Calculated properties

Crystal & Symmetry & Theory & Re εr at 633 nm wavelength & Imaginary relative permittivity (2nk) at 633 nm \\
\hline
monoclinic MgTi5N6 (magnesium titanium nitride) & C2/m & DFT (r2SCAN) & -4.6 & 2.6 \\
cubic Ta-Nb-Ru compound Ta2NbRu & Fm-3m & DFT (r2SCAN) & -6.0 & 28 \\
TiFe6Si5 & Immm & DFT (r2SCAN) & 19 & 16 \\
orthorhombic Sc-Pd compound Sc5Pd2 & Ibam & DFT (r2SCAN) & -3.1 & 15 \\
rhombohedral Sc-Ru-Ga compound Sc4Ru3Ga & R-3m & DFT (r2SCAN) & -1.5 & 14 \\
trigonal Sr-Mg-Zn compound Sr2MgZn6 & P-3m1 & DFT (r2SCAN) & -18 & 13 \\
tetragonal Ba2CuAu3As4 (barium copper gold arsenide) & P-4m2 & DFT (r2SCAN) & 5.6 & 12 \\
Ca3Ag4Sn4 & Immm & DFT (r2SCAN) & -0.86 & 20 \\
Hf3Ru2Pt & P4/mmm & DFT (r2SCAN) & -1.5 & 16 \\
Ti8FeNi3 & P4/mmm & DFT (r2SCAN) & 0.50 & 26 \\
rhombohedral CaNiSi2 (calcium nickel silicide) & R-3m & DFT (r2SCAN) & 0.52 & 11 \\
tetragonal Y-Rh-Ga compound Y5Rh4Ga & P4/mmm & DFT (r2SCAN) & -4.2 & 12 \\
CaCoGe2 & Cmcm & DFT (r2SCAN) & 2.7 & 11 \\
Y2Pt7Al12 & P-6 & DFT (r2SCAN) & -0.90 & 18 \\
tetragonal Tl2Ni2O5 (thallium nickel oxide) & P4/mmm & r2SCAN+U & 1.7 & 4.9 \\
Y3AsSe2 & Immm & DFT (r2SCAN) & -0.36 & 1.5 \\
Sc2Rh5Ga & Pbam & DFT (r2SCAN) & 5.6 & 17 \\
tetragonal Ca2Au5Ge2 (calcium gold germanide) & P4/mmm & DFT (r2SCAN) & -6.4 & 14 \\
rhombohedral La8Bi4SbTe3 & R-3m & r2SCAN+rVV10 & 10 & 7.5 \\
tetragonal Mg-Zr-Ir compound MgZrIr2 & P4/mmm & DFT (r2SCAN) & -4.6 & 25 \\
orthorhombic Ag-Au-Ga compound Ag3Au2Ga3 & Cmcm & DFT (r2SCAN) & -20 & 22 \\
tetragonal Zr3Ru5B2 (zirconium ruthenium boride) & P4/mbm & DFT (r2SCAN) & 17 & 21 \\
YCu2B2C & I4/mmm & DFT (r2SCAN) & 0.65 & 11 \\
Fe2Rh3Al & Cmmm & DFT (r2SCAN) & 6.1 & 26 \\